DFT results

ThAl$_{4}$C$_{4}$ (space group No. 164) | r2SCAN | ρ$_{calc}$ 5.43 g/cm³ | decomposition energy ΔE$_{d}$ (compound minus competing phases) 82 meV atom⁻¹ | cohesive energy E$_{c}$ 5.89 eV/atom
pyrite-type ZnSe$_{2}$ (space group No. 205) | r²SCAN+rVV10 | ρ$_{calc}$ 6.01 g/cm³ | decomposition energy ΔE$_{d}$ (compound minus competing phases) 107 meV atom⁻¹ | cohesive energy E$_{c}$ 2.81 eV/atom
BaHfTe3 (space group Pnma), (101) surface | r2SCAN | surface energy 0.32 J/m²
Cs2HgCdBr6 (space group Fm-3m), (211) surface | r2SCAN (remark: perhaps lowered by a distortion) | surface energy 0.12 J/m²
Mn$_{2}$TaAl (space group No. 225) | r2SCAN | maximum local moment m$_{max}$ 2.97 μ_B | μ_0M_s 0.92 T | abs((N_↑ − N_↓)/(N_↑ + N_↓)) at E$_{F}$ 7 % | energy by which FM order is favored over the best competing order 108 meV per magnetic atom
MgZn4S5 (space group I-4), temperature: 300 | Boltzmann equation in r²SCAN+rVV10 | average lattice thermal conductivity at 300 K (r2SCAN+rVV10) 20.9 W/m-K | minimum principal component of κ$_{ph}$(300 K) from the BTE at the r²SCAN level 20.30 W/m-K | ratio of maximum to minimum directional lattice thermal conductivity at 300 K from the Boltzmann transport equation with the r2SCAN functional 1.05 | r2SCAN BTE mode-averaged phonon linewidth normalized by frequency at 300 K 1.46 % | off-diagonal share of the lattice thermal conductivity at 300 K from r2SCAN Boltzmann transport 0.77 %
Si$_{2}$O$_{3}$Br$_{2}$ (space group No. 199) | r2SCAN | ρ$_{calc}$ 2.76 g/cm³ | decomposition energy ΔE$_{d}$ (compound minus competing phases) 46 meV atom⁻¹ | cohesive energy E$_{c}$ 5.16 eV/atom
MgBeMn2Al4Mo3O16 (space group P3m1), (0001) surface | r2SCAN (remark: may be polar) | surface energy 1.35 J/m²
Heusler Ru$_{2}$TaAl (3 3 1) surface | r2SCAN | work function Φ 4.45 eV
SiO2 (space group I-42d) | r2SCAN | calculated energy gap 6.23 eV; vs experiment: SiO2 (phase not stated): band gap 9.0 eV (indirect)
Ca5MgZn8O2N8 (space group R-3m) | r2SCAN | net spin moment 0.00 μ_B/atom
Cd$_{3}$Ga$_{2}$Si$_{2}$As$_{2}$P$_{2}$S$_{4}$ (space group No. 3), gap: HSE06, wavelength: 532, thickness: 500 | r²SCAN with independent particles and HSE06's gap | spread of the absorption onset energy E$_{onset}$ between polarisations 0.27 eV | optical absorption coefficient α at 532 nm 0.41 per μm | photovoltaic efficiency limit for an absorber thickness of 500 nm 13.0 % | electronic contribution to the relative permittivity at the independent-particle level 7.26